Computed values

Mo2EuFrO8 (space group No. 164)
functional: r2SCAN+U
μ0M: 0.26 T